Calculated properties

Calculations on ordered Zn₀.₅Cd₀.₅Se₀.₂₅Te₀.₇₅ (R3m) (2 + 2 superlattice) with CAM-B3LYP (remark: doubtful: differences from other cells or methods may come from unequal k-meshes, smearings or other settings) yield a median photon energy of the optical transitions of 8.367 eV.
Calculations on dilanthanum triselenide (P2₁/m) with TPSSh yield a median photon energy of the optical transitions of 5.158 eV.
Calculations on Mg₂ZnAs₂ (P3m1) with EV93 yield a median photon energy of the optical transitions of 3.667 eV.
Calculations on ordered Ba₀.₅Sr₀.₅CdBiH (P2₁/m) (2 + 2 superlattice) with HSE06 yield a median photon energy of the optical transitions of 3.378 eV.
Calculations on MgZnC (P4/nmm) (3 + 3 superlattice) with HSE06 yield a median photon energy of the optical transitions of 5.415 eV.
Calculations on tetragonal barium metatitanate (P4mm) with MS2 (remark: doubtful) yield a median photon energy of the optical transitions of 6.152 eV.
With r2SCAN, we obtain for ordered KTa₀.₅Nb₀.₅O₃ (R3m) (2 + 2 superlattice) a median photon energy of the optical transitions of 6.446 eV.
With r2SCAN, we obtain for ordered Sc₀.₅In₀.₂₅Al₀.₂₅N (Pm) a median photon energy of the optical transitions of 6.426 eV.
Calculations on monteponite (cadmium monoxide) with r2SCAN+D3(BJ) yield a median photon energy of the optical transitions of 5.801 eV.
Calculations on Zn2Cd2S2SeTe (C2) (1 + 1 superlattice) with mTASK yield a median photon energy of the optical transitions of 7.046 eV.
With HSE06+BSE, we obtain for GaVO4 (I-4) a median photon energy of the optical transitions of 6.654 eV.
With PBEsol, we obtain for CaBiSbO4 (Cm) (1 + 1 superlattice) a median photon energy of the optical transitions of 6.029 eV.
With HSE06, we obtain for YZnAsO (P4/nmm) a median photon energy of the optical transitions of 4.745 eV.
With HSE06, we obtain for HfTiGe2O8 (P2/c) (2 + 2 superlattice) a median photon energy of the optical transitions of 9.665 eV.
With M08-SO, we obtain for Be₄CoAl (F-43m) a median photon energy of the optical transitions of 5.392 eV.
With evGW0@r2SCAN, we obtain for Al₂SeSBrCl (Pm) (1 + 1 superlattice) a median photon energy of the optical transitions of 9.710 eV.